[r2SCAN with spin–orbit coupling] C2H3Cl3GaN in Pnma, no. 62: valence-band spin splitting = 0.00 meV, VB spin-splitting coefficient α = 0.00 eV Å, conduction-band spin splitting = 0.00 meV, conduction-band spin-splitting coefficient α = 0.00 eV Å
[r2SCAN with spin–orbit coupling] InAlO3 in Pnma, no. 62: valence-band spin splitting = 0.00 meV, VB spin-splitting coefficient α = 0.00 eV Å, conduction-band spin splitting = 0.00 meV, conduction-band spin-splitting coefficient α = 0.00 eV Å
[r2SCAN with spin–orbit coupling] KTlI2 in R-3m: valence-band spin splitting = 0.00 meV, VB spin-splitting coefficient α = 0.00 eV Å, conduction-band spin splitting = 0.00 meV, conduction-band spin-splitting coefficient α = 0.00 eV Å
[r2SCAN with spin–orbit coupling] Cd2TeSe in R3m: valence-band spin splitting = 0.00 meV, conduction-band spin splitting = 0.00 meV, conduction-band spin-splitting coefficient α = 0.29 eV Å
[r2SCAN with spin–orbit coupling] Ti2Pd2GaBi in I-42d, no. 122: valence-band spin splitting = 0.00 meV, conduction-band spin splitting = 17 meV, conduction-band spin-splitting coefficient α = 0.28 eV Å
[r2SCAN with spin–orbit coupling] Ba3PoSe2 in P-3m1, no. 164: valence-band spin splitting = 0.00 meV, VB spin-splitting coefficient α = 0.00 eV Å, conduction-band spin splitting = 0.00 meV, conduction-band spin-splitting coefficient α = 0.00 eV Å
[r2SCAN with spin–orbit coupling] La2Ag2O2TeSe in P4mm, no. 99: valence-band spin splitting = 0.00 meV, VB spin-splitting coefficient α = 0.07 eV Å, conduction-band spin splitting = 0.00 meV
[r2SCAN with spin–orbit coupling] Rb2Po in Fm-3m: valence-band spin splitting = 0.00 meV, VB spin-splitting coefficient α = 0.00 eV Å, conduction-band spin splitting = 0.00 meV, conduction-band spin-splitting coefficient α = 0.00 eV Å
[r2SCAN with spin–orbit coupling] KThSb2Se6 in P21/c, no. 14: valence-band spin splitting = 0.00 meV, VB spin-splitting coefficient α = 0.00 eV Å, conduction-band spin splitting = 0.00 meV, conduction-band spin-splitting coefficient α = 0.00 eV Å
[r2SCAN with spin–orbit coupling] tellurium trioxide in P6322, no. 182: valence-band spin splitting = 8 meV, VB spin-splitting coefficient α = 0.13 eV Å, conduction-band spin splitting = 0.00 meV
[r2SCAN with spin–orbit coupling] K2NaSbF6 in P21/c, no. 14: valence-band spin splitting = 0.00 meV, VB spin-splitting coefficient α = 0.00 eV Å, conduction-band spin splitting = 0.00 meV, conduction-band spin-splitting coefficient α = 0.00 eV Å
[r2SCAN with spin–orbit coupling] ordered Hg0.25Cd0.75Cl2 in R-3m, no. 166: valence-band spin splitting = 0.00 meV, VB spin-splitting coefficient α = 0.00 eV Å, conduction-band spin splitting = 0.00 meV, conduction-band spin-splitting coefficient α = 0.00 eV Å